DFT results

monoclinic zirconia (P2_1/c), F_i–N_O complex, charge state -1, total spin 1/2, O site with CN = 3 (avg. O–Zr 2.09 Å), point group ≈ C1; HSE06 hybrid DFT (remark: this charge is never the stable one); total spin population on the F atoms 0.08 electrons; total spin population on the N atoms 0.80 electrons; total spin population on the O atoms 0.12 electrons; total spin population on the Zr atoms 0.00 electrons
monoclinic hafnium oxide (P2_1/c), Nb_Hf–F_O complex, defect charge 0, spin quantum number 1, O lattice site coordinated to 3 Hf, ⟨d⟩ = 2.08 Å, point symmetry approx. C1; DD-PBE0 on HSE06 geometries; total spin population on the F atoms 0.06 electrons; total spin population on the Hf atoms 0.07 electrons; total spin population on the Nb atoms 1.51 electrons; total spin population on the O atoms 0.36 electrons
HfZrO4 (Pc), F on O's site next to Ga on Hf's site, polar orthorhombic phase, Hf and Zr in alternate (001) planes, charge +1, spin 1/2, on the O site with 2 Hf and 1 Zr at a mean 2.11 Å, about C1 symmetry; PBEsol on HSE06 geometries (remark: a lower, rearranged state exists); total spin population on the F atoms 0.00 electrons; total spin population on the Ga atoms -0.01 electrons; total spin population on the Hf atoms -0.01 electrons; total spin population on the O atoms 1.03 electrons; total spin population on the Zr atoms -0.02 electrons